DFT results

* tetragonal CN3TiW3 [P4mm, #99]: PET-OMAD-S (machine-learned potential) C44 66.30 GPa, VRH Poisson's ratio 0.309, v_L (polycrystal) 5.817 km s⁻¹, polycrystalline shear wave velocity 3.055 km s⁻¹, Debye temperature (elastic) 468.6 K
* tetragonal Sb2ScV2Zr [I4mm, #107]: PET-OMAD-S (machine-learned potential) C44 53.41 GPa, VRH Poisson's ratio 0.334, v_L (polycrystal) 5.026 km s⁻¹, polycrystalline shear wave velocity 2.507 km s⁻¹, Debye temperature (elastic) 315.4 K
* Cs3Li3Bi2 [R-3m]: MACE-MPA-0 (machine-learned potential) C44 6.99 GPa, VRH Poisson's ratio 0.354, v_L (polycrystal) 2.003 km s⁻¹, polycrystalline shear wave velocity 0.953 km s⁻¹, Debye temperature (elastic) 91.54 K
* tetragonal FeHf4Ni [P4/mmm, #123]: PET-OMat-S (machine-learned potential) C44 41.66 GPa, VRH Poisson's ratio 0.341, v_L (polycrystal) 3.790 km s⁻¹, polycrystalline shear wave velocity 1.864 km s⁻¹, Debye temperature (elastic) 238.9 K
* BaCaAuGa [R3m]: PET-OMAD-S (machine-learned potential) C44 7.05 GPa, VRH Poisson's ratio 0.330, v_L (polycrystal) 2.696 km s⁻¹, polycrystalline shear wave velocity 1.360 km s⁻¹, Debye temperature (elastic) 141.6 K
* tetragonal Cd2Ru [P4/mmm, #123]: GGA-PBEsol C44 55.10 GPa, maximum atom-resolved spin moment 0.247 Bohr magnetons, direction-averaged Drude plasma frequency 4.565 eV, ω_p (basal plane) 4.695 eV, unscreened plasma frequency along c 4.293 eV, ρ_0λ averaged over transport directions 12.66 10⁻¹⁶ Ω m²
* Ga5N2PAs2 [R3m]: PET-OMat-S (machine-learned potential) C44 40.15 GPa, VRH Poisson's ratio 0.276, theoretical Vickers hardness (H_v, empirical model) 6.430 GPa, v_L (polycrystal) 5.188 km s⁻¹, polycrystalline shear wave velocity 2.885 km s⁻¹, Debye temperature (elastic) 364.4 K
* cubic AuMoZr2 [Fm-3m, #225]: HSE06 hybrid DFT C44 62.32 GPa, VRH Poisson's ratio 0.344, v_L (polycrystal) 4.714 km s⁻¹, polycrystalline shear wave velocity 2.297 km s⁻¹, Debye temperature (elastic) 288.3 K
* tetragonal Ag2CdSnTe4 [I-42m, #121]: PET-OMat-S (machine-learned potential) C44 17.89 GPa, VRH Poisson's ratio 0.351, v_L (polycrystal) 3.019 km s⁻¹, polycrystalline shear wave velocity 1.445 km s⁻¹, Debye temperature (elastic) 148.0 K
* rhombohedral BaHP [R3m, #160]: PET-MAD-S 1.6 (machine-learned potential) C44 29.17 GPa, VRH Poisson's ratio 0.248, v_L (polycrystal) 4.115 km s⁻¹, polycrystalline shear wave velocity 2.380 km s⁻¹, Debye temperature (elastic) 270.9 K
* hexagonal Al2RuTi [P-6m2, #187]: PET-OMAD-S (machine-learned potential) C44 96.03 GPa, VRH Poisson's ratio 0.262, v_L (polycrystal) 6.373 km s⁻¹, polycrystalline shear wave velocity 3.621 km s⁻¹, Debye temperature (elastic) 487.4 K
* cubic MgRhRuZr [F-43m, #216]: HSEsol C44 76.65 GPa, VRH Poisson's ratio 0.298, v_L (polycrystal) 5.793 km s⁻¹, polycrystalline shear wave velocity 3.105 km s⁻¹, Debye temperature (elastic) 413.6 K
* SnGe3SeTe3 [R3m]: PET-OMAD-S (machine-learned potential) C44 23.57 GPa, VRH Poisson's ratio 0.297, v_L (polycrystal) 3.099 km s⁻¹, polycrystalline shear wave velocity 1.664 km s⁻¹, Debye temperature (elastic) 186.6 K
* cubic CuPRu [F-43m, #216]: GGA-PBEsol C44 68.90 GPa, VRH Poisson's ratio 0.355, v_L (polycrystal) 6.107 km s⁻¹, polycrystalline shear wave velocity 2.892 km s⁻¹, Debye temperature (elastic) 409.9 K
* cubic AgInPtSc [F-43m, #216]: HSE06 hybrid DFT C44 68.50 GPa, VRH Poisson's ratio 0.358
* Mg4Zn3O7 [I4/mmm]: rigid-ion Morse (force field) C44 112.2 GPa, VRH Poisson's ratio 0.251, v_L (polycrystal) 7.846 km s⁻¹, polycrystalline shear wave velocity 4.527 km s⁻¹, Debye temperature (elastic) 710.9 K